Calculated properties

| Crystal | Symmetry | Theory | Bulk modulus B [GPa] | observed |
|---|---|---|---|---|
| tetragonal ordered Al2P0.5Sb0.5Bi | I-42m, no. 121 | PET-MAD-S 1.6 (machine-learned potential) | 53 | - |
| rhombohedral Bi2AlRuO6 | R-3, no. 148 | SevenNet-l3i5 (machine-learned potential) | 117 | - |
| monoclinic ordered In0.2Al0.5Ga0.3N | Pm, no. 6 | MACE-MPA-0+D3(BJ) (machine-learned potential) | 231 | - |
| tetragonal Re2CrMoO12 | I4/mmm, no. 139 | PET-OMAD-S (machine-learned potential) | 223 | - |
| monoclinic FeCo2Pt | C2/m, no. 12 | EAM (force field) | 184 | - |
| Na2TaNbO6 | R3 | MACE-MPA-0 (machine-learned potential) | 111 | - |
| Pb6Te2SSe3 | Cm | PBE | 25 | - |
| Ag2Au3Bi | R32 | PET-OMat-S (machine-learned potential) | 93 | - |
| orthorhombic ordered Sc0.75In0.25N | Cmmm, no. 65 | PBE | 188 | - |
| Mg3Hg3Se5S | Cm | PET-OMat-S (machine-learned potential) | 44 | - |
| Nb2Br5Cl3 | Cm | PBE+D3(BJ) | 16 | - |
| triclinic ordered Sr0.5Ca0.5MgO4 | P-1, no. 2 | SevenNet-0 (machine-learned potential) | 78 | - |
| face-centered cubic platinum | - | MEAM (force field) | 289 | bulk modulus 276.4 GPa (300 K, Vinet fit, shock compression) |
| cubic ordered KMg0.5Zn0.5F3 | Fm-3m, no. 225 | PBE | 69 | - |
| orthorhombic Ta2NbCN2 | Amm2, no. 38 | PET-OMAD-S (machine-learned potential) | 287 | - |
| monoclinic TaNb2P3 | C2, no. 5 | PBE | 194 | - |
| cubic Ta4Fe4Bi3Sb | P-43m, no. 215 | MACE-MPA-0 (machine-learned potential) | 190 | - |
| Ga4Sb3Bi | Pmm2 | PET-MAD-S 1.6 (machine-learned potential) | 46 | - |
| monoclinic Cu2ScInW4O16 | C2, no. 5 | PET-OMAD-S (machine-learned potential) | 134 | - |
| Pt6CoNiSi8 | Cm | PET-OMat-S (machine-learned potential) | 175 | - |
| monoclinic ZnCd4HgS6 | Pm, no. 6 | MACE-MPA-0+D3(BJ) (machine-learned potential) | 59 | - |
| orthorhombic TiIrO4 | Cmmm, no. 65 | MACE-MPA-0 (machine-learned potential) | 207 | - |
| orthorhombic ordered In0.4Al0.6As | Imm2, no. 44 | PET-OMAD-S+D3(BJ) (machine-learned potential) | 66 | - |
| monoclinic ordered CdS0.2Se0.4Te0.4 | Cm, no. 8 | PET-OMat-S (machine-learned potential) | 41 | - |